First-principles data

hybrid DFT (HSE06) gives an N vacancy near the interface of SiO2 on polar Al0.25Ga0.75N surfaces (depth 5.8 Å in Al0.25Ga0.75N, interface 2 = N-polar (000-1) Al0.25Ga0.75N meeting SiO2, 2 Al + 2 Ga nearest neighbours) (remark: one site in one model; includes a wider rearrangement of the stack; this method missed its lab check) a defect transition level above the valence band of Al0.25Ga0.75N for charge +1 → 0, without lattice relaxation after the transition of 4.08 eV, a lattice relaxation energy following the vertical +1 → 0 transition of 0.74 eV, a defect transition level above the valence band of Al0.25Ga0.75N for charge 0 → +1, without lattice relaxation after the transition of 2.47 eV, a lattice relaxation energy following the vertical 0 → +1 transition of 0.87 eV and a configuration coordinate displacement ΔQ for the +1/0 transition of 3.2 amu^½ Å.
hybrid DFT (HSE06) predicts that an Al vacancy near the interface of Si3N4 on polar Al0.25Ga0.75N surfaces (Al0.25Ga0.75N side of interface 1 (metal face (0001), against Si3N4), 5.8 Å deep, coordinated by 4 N) (remark: one site in one model; a metastable level; the defect moves or rebonds away from this site; a broken-symmetry spin state; this method missed its lab check; includes rebonding) has a defect transition level above the valence band of Al0.25Ga0.75N for charge +2 → +1, without lattice relaxation after the transition of 2.15 eV, a lattice relaxation energy following the vertical +2 → +1 transition of 1.33 eV and a configuration coordinate displacement ΔQ for the +2/+1 transition of 10.1 amu^½ Å.